| formula | case | functional | log10 k$_b$ (s⁻¹ per site, unit coverages) at 300 °C |
|---|---|---|---|
| the reaction HI* → H* + I* on Ru(0001) precovered with 6.9 Cl per nm² | 1.02 nm² cell | harmonic transition-state theory on RPBE//rev-vdW-DF2 | 2.7 |